First-principles data

formula, space group, system, functional, remark, result
ordered In0.6Ga0.4As0.2Sb0.8, No. 160, under uniaxial strain of -2.25% in the [0001] direction, SOGGA, -, V/N 30.2 Å³ per atom
NiSi2, Fm-3m, +4.5% shear strain between [110] and [001], GFN1-xTB (tight binding), without LO-TO splitting, maximum zone-center phonon frequency (no LO-TO splitting) 211 cm^-1
Mg4Ca2Eu3Ba3, No. 139, -, DFT (r2SCAN), not the ground state, heat of formation -0.02 eV/atom
RhAsS, No. 29, -, DFT (r2SCAN), without LO-TO splitting, maximum zone-center phonon frequency (no LO-TO splitting) 386 cm^-1